## amorphous 1:4:1 indium-gallium-zinc oxide, O atom (bonded to 1 In, 1 Ga and 2 Zn; 3.31 Å from the defect) at interstitial H (charge -1; as a hydroxyl; nearest metals Zn at 2.7 Å, In at 2.7 Å, In at 3.1 Å, Zn at 3.2 Å and Ga at 3.3 Å)
r2SCAN results
remark: not checked against measurements; a learned potential made the glass; metals trap two of the electrons, and in HSE06 such forms are almost never as stable as charge +1; without the cell's charged background, about 0.2 eV higher per unit of positive charge; with the core hole its sign may differ
initial-state O 1s binding-energy shift (relative to its element's mean in the defect-free film): -0.14 eV
initial-state O 1s binding-energy shift (relative to the same atom without the defect): 0.03 eV

## rearranged form of amorphous HfO2 with F, then modified (O replaced by 2 F: 3.3 per nm²), recoil ejection of HfF from the surface, individual trajectory after a 15.9 eV surface-normal kick toward the vacuum on HfF as a whole, linked to the slab by 6 Hf–F bonds, its Hf located 1.82 Å below the uppermost atom, 1.19 nm² cell at 0 K
r²SCAN molecular dynamics results
remark: may be off, as the trajectory didn't conserve energy well; a learned potential made the glass
gain in potential energy (at 14.51 fs): 1.49 eV
gain in potential energy (at 26.91 fs): 3.51 eV
gain in potential energy (at 43.34 fs): 5.32 eV
gain in potential energy (at 65.4 fs): 5.29 eV
gain in potential energy (at 89.78 fs): 6.56 eV
gain in potential energy (at 115.8 fs): 8.17 eV

## substitutional silicon on an tantalum site in a-Ni₅₀Ta₅₀, mean across local environments, one per site
RPBE on r²SCAN geometries results
remark: not checked against measurements; a learned potential made the glass; some hops differ from the host atom's; only 2 sites gave a value; sites were chosen for an easy hop of the host's atom
binding energy to a neighbouring Ta vacancy (positive if they attract): -0.09 eV

## wurtzite AlN, zinc atom occupying an aluminum lattice site adjacent to a sulfur atom occupying a nitrogen lattice site (ZnAl–SN), charge +1, spin 1/2, about Cs symmetry, nucleus: N with 3 Al at 1.85 to 1.89 Å and 1 Zn at 1.91 Å, 3.36 Å from the atom with the most spin, mean of 2 alike
DD-PBE0 on HSE06 geometries results
isotropic ¹⁴N hyperfine coupling a: 1.01 MHz
axial ¹⁴N hyperfine coupling b (A∥ = a + 2b): 2.84 MHz
quadrupole coupling eQVzz/h of ¹⁴N: 1.11 MHz
net spin on the atom (in its Voronoi cell): 0.051 electrons

## Zn₂SnO₄ (P₄₁₂₂) with 12.5% of the Sn sites occupied by Ta (1.5×10²¹ cm⁻³), periodically repeated neutral dopants, lattice constants fixed at the undoped r2SCAN values, no SOC
r2SCAN results
remark: not checked against measurements
mean energy of the Ta d level in the conduction band (above the valence band edge): 4.30 eV
bottom of the Ta d level in the conduction band (above the valence band edge): 3.86 eV
top of the Ta d level in the conduction band (above the valence band edge): 4.79 eV
filling of the Ta d level in the conduction band: 0.0 %
share on Ta of the Ta d level in the conduction band: 61 %

## amorphous 5:1:3 indium-gallium-zinc oxide, Zn atom (bonded to 5 O; 3.13 Å from the defect) at an O vacancy holding one H (charge -1; as H on metal; the missing O was bonded to 1 In, 1 Ga and 1 Zn; nearest metals Zn at 1.5 Å, In at 2.1 Å, Ga at 2.5 Å, Zn at 3.3 Å and Zn at 3.4 Å)
r2SCAN results
remark: not checked against measurements; a learned potential made the glass; it may ionize in a larger cell; metals trap two of the electrons, and in HSE06 such forms are almost never as stable as charge +1; without the cell's charged background, about 0.2 eV higher per unit of positive charge; with the core hole its sign may differ
initial-state Zn 1s binding-energy shift (relative to its element's mean in the defect-free film): -0.30 eV
initial-state Zn 1s binding-energy shift (relative to the same atom without the defect): -0.09 eV

## 2H-MoSe₂ (P6₃/mmc, No. 194), tellurium atom occupying a selenium lattice site (TeSe), chemical potentials referenced to the elemental phases
rev-vdW-DF2 with HSE06 band edges results
remark: not checked against measurements
formation energy with Fermi level in mid gap: 0.72 eV
most stable charge with Fermi level in mid gap: 0.00 e

## Al₃Sc (Pm3̄m, No. 221), vacancy-assisted calcium migration, on the Al sublattice, in a pair with one Al vacancy
r2SCAN results
remark: not checked against measurements
solute-vacancy binding energy (positive if they attract): 0.53 eV